DFT results

* PtAgMo (space group I4mm): vdW-DF-cx (remark: doubtful: it includes the strain energy of another functional's geometry) formation energy 0.03 eV/atom
* GaAlNP (space group P3m1): LAK volume 15.8 Å³/atom